Within PBEsol on r2SCAN+rVV10 geometries, a free-standing (-111) film of 6 cation layers cut from monoclinic (P21/c) ZrO2 (with 2 H2O taken up on each face, doped with 2 Y for Zr and 1 O vacancy per 44 Å² cell, dopants in the second cation layer) (remark: not checked against measurements) is found to have an E_sol vs. Y₂O₃ (bixbyite, consumed) and ZrO₂ (monoclinic, released) of 0.425 eV per Y. an unsupported 6-cation-layer (111) slab cleaved from ferroelectric o-Hf₀.₅Zr₀.₅O₂ (Pca21) (P along c, Hf/Zr alternating planes, 1×2, +P face capped with 2 OH⁻ and −P face with 2 H⁺, 2×Y_Hf and 1×V_O per 91 Å² cell, dopants in the centre layers) was studied in PBEsol on r2SCAN+rVV10 geometries (remark: not checked against measurements), where its E_sol vs. Y₂O₃ (bixbyite, consumed) and HfO₂ (monoclinic, released) equals 0.576 eV per Y.